Crystal  Space group  Case  Functional  Remark  Result
CdHg<sub>2</sub>Te<sub>4</sub>Zn  Amm2, No. 38  -  r2SCAN  -  density 6.731 g/cm3; mean distance to the closest neighbouring atom 2.748 angstrom; length of lattice vector a 4.559 angstrom; b lattice parameter 9.140 angstrom; cell length c 12.90 angstrom; average distance between Cd and its 4 nearest neighbours 2.812 angstrom
Cd<sub>6</sub>O<sub>8</sub>Zr  Fm-3m, No. 225  -  HSE06  -  conduction-band effective mass 0.23 m_e
AgGa<sub>2</sub>Hf  P4/mmm, No. 123  -  LDA  -  density of states within about 0.2 eV of the Fermi energy 0.314 states/eV per atom
BaPbW2O6  Fm-3m  -  PET-OMAD-S (machine-learned potential)  doubtful: the cell and its end members may not have kept one structure  ΔE<sub>mix</sub> vs. Pm-3m BaWO<sub>3</sub> and Pm-3m PbWO<sub>3</sub> -2.306 meV/atom
ZnCdTe2  Pmn21  -  B3PW91  doubtful: it includes the strain energy of another functional's geometry  ΔE<sub>mix</sub> vs. P42/mnm ZnTe and P42/mnm CdTe 19.53 meV/atom
PSSe<sub>2</sub>Zn  P-1, No. 2  -  GW (G0W0@r²SCAN)  -  calculated VBM–CBM gap 2.79 eV
NbPt  Pmma, No. 51  [010], [001] shear strain component = +3.6%  SG4  -  lowest ω<sub>opt</sub>(Γ) (< 0 if imaginary) 91.57 cm-1
CsBe4P3  P4/mmm  -  PBEsol  -  average volume per atom 16.5 A^3/atom
As<sub>2</sub>Y<sub>3</sub>  R-3m, No. 166  -  r2SCAN  -  density 4.939 g/cm3; mean distance to the closest neighbouring atom 2.844 angstrom; length of lattice vector a 4.060 angstrom; cell length c 29.43 angstrom; mean radius of the first coordination shell around the yttrium site 2.865 angstrom
I<sub>3</sub>Rb<sub>2</sub>Tl  Immm, No. 71  biaxially strained by +0.75% in the (001) plane  LDA  -  average volume per atom 42.9 A^3/atom
CdP<sub>4</sub>Si<sub>2</sub>Zn  I-4, No. 82  -  SevenNet-l3i5 (machine-learned potential)  -  enthalpy of formation -0.27 eV atom⁻¹
Al2BN2P  Imm2  -  PBEsol  -  longitudinal acoustic velocity (polycrystalline average) 10.22 km s⁻¹; v<sub>t</sub> (polycrystal) 5.848 km s⁻¹; Debye temperature from elastic constants 866.7 K